Computed values

Q: What does rev-vdW-DF2 give for CO adsorbed on N-precovered Rh(111) with 4.0 N atoms per nm² (1.01 nm² cell)?
A: The smallest bond length between C of the adsorbate and Rh of the surface is 1.84 Å and the internal C-O bond length of the adsorbate is 1.15 Å.